DFT results

Ru/o-Hf<sub>0.5</sub>Zr<sub>0.5</sub>O<sub>2</sub>/Ru stack in short circuit ((111)-oriented Pca2_1 film, (0001)-oriented metal), 6 cation planes thick, ordered alloy, hcp Ru strained to fit the film, abrupt single-domain model, polarization counted from cubic fluorite, polarized from bottom to top, with one O vacancy just under cation plane 3 from the bottom (by its place in the cubic fluorite), on a site that is fourfold in the bulk, one per 45 Å², neutral cell, planes counted from the interface that the polarization points away from; r²SCAN+rVV10 (remark: not checked against measurements); out-of-plane polar shift between the cation and anion sublattices at cation layer 1: 0.15 Å; out-of-plane polar shift between the cation and anion sublattices at cation layer 2: 0.17 Å; out-of-plane polar shift between the cation and anion sublattices at cation layer 3: 0.19 Å; out-of-plane polar shift between the cation and anion sublattices at cation layer 4: 0.19 Å; out-of-plane polar shift between the cation and anion sublattices at cation layer 5: 0.19 Å; out-of-plane polar shift between the cation and anion sublattices at cation layer 6: 0.24 Å